Calculated properties

Crystal & Method & Remark & Longest fluorine-boron bond length in the adsorbate [Å] & B–H bond length in the adsorbate [Å] \\
\hline
BHF2(ads) on Rh(100) & rev-vdW-DF2 & some starts fell apart, so it may be short-lived & 1.33 & 1.20 \\